## monoclinic Nb₃ScO₉ (P2₁/m, No. 11)
r²SCAN results
V/N: 11.7 Å³ per atom